Compound; Space group; Theory; G [GPa]; Elastic modulus (E) [GPa]; Poisson's ratio; Crystallographic density Dx [g/cm^3]; B [GPa]; Universal anisotropy index A^U
La2MgGa4Al3; P-4m2; DFT (r2SCAN); 39.5; 99.8; 0.26; 5.22; 70.2; 0.39